First-principles data

1. rock-salt YN (Fm-3m): r²SCAN+rVV10 E_f -2.04 eV atom⁻¹; vs measured: formation enthalpy = -71.5 kcal/mol, or -1.55 eV/atom (fcc, 298 K)
2. YB3O6 (P21/c): r2SCAN E_f -2.96 eV atom⁻¹